First-principles data

1. ZrMnGe (Pnma): DFT (r2SCAN) bulk modulus 121 GPa
2. Cu₅Sc₂AlF₂₄ (P2/m): r2SCAN+U net moment 0.00 μB per atom
3. Ba₂LaRuNb₄O₁₅ (P4/mbm): DFT (r2SCAN) energy of formation -2.96 eV per atom
4. Hf₇Si (P2₁/m): DFT (r2SCAN) energy of formation -0.24 eV per atom
5. IrPtSnSiSb (P2₁): r2SCAN+rVV10 energy of formation -0.53 eV per atom
6. InTi₂RuO₅ (C2/m): r2SCAN+U largest atomic moment 0.27 μB, magnetisation 0.00 T, lead of parallel spins over the best other order -37 meV per magnetic atom
7. Cr₃TeSe₂ (Cmcm), double counting: following, bands: pbesol, kelvin: 600: PBEsol+DMFT at 600 K magnetic ions' share of the states at the poorer edge of the gap by DMFT, taken as 0 if there is no gap or a wide band sets it 0.00 %
8. wurtzite ZnO: AFQMC on cohesion (against r2SCAN) correction by AFQMC to the cohesive energy 0.01 eV per atom
9. Sc₂S₅ (Cc): r2SCAN+rVV10 net moment 0.00 μB per atom
10. Ta₂MoO₇ (Cm): r2SCAN+U+rVV10 density 6.91 g/cm³, energy above competing phases 89 meV/atom
11. Cr₃TiTe₆ (P-31m): SCAN (remark: the magnetic order is undecided) net moment 1.00 μB per atom
12. LiAlH₄ (Pbcn): DFT (r2SCAN) bulk modulus 41 GPa
13. TiCoZnSb2 (Cm): r2SCAN+rVV10 energy of formation -0.35 eV per atom
14. antiperovskite Li3OBr (Pm-3m): DFT (r2SCAN) net moment 0.00 μB per atom
15. SrInO₂(NO₂) (P1): DFT (r2SCAN) volume 13.9 Å³ per atom
16. MoS₃ (P-3m1): r2SCAN+rVV10 volume 18.6 Å³ per atom
17. TiTa3C (P4/nmm): DFT (r2SCAN) energy of formation -0.34 eV per atom
18. MnCoGa (P-3m1), (01-12) facet: DFT (r2SCAN) surface energy 1.59 J/m²
19. LiNiOF (Pmc2₁): r2SCAN+U energy of formation -1.98 eV per atom
20. LiTiSCl₃ (P-3): rev-vdW-DF2 energy of formation -1.74 eV per atom
21. AlWO₂Cl₄ (C2/m): r2SCAN+U+rVV10 shear modulus 31 GPa, Young's modulus 74 GPa
22. ScNiSi₂ (Cmcm), (001) facet, NM calculation: DFT (r2SCAN) work function 4.44 eV
23. W₇Ge₃ (P2₁/m): DFT (r2SCAN) density 13.87 g/cm³, energy above competing phases 92 meV/atom, cohesive energy 6.65 eV/atom, states at Fermi level 0.33 per eV per atom
24. BaGa₃SbO₅ (P-1): DFT (r2SCAN) density 5.23 g/cm³, energy above competing phases 68 meV/atom, cohesive energy 4.75 eV/atom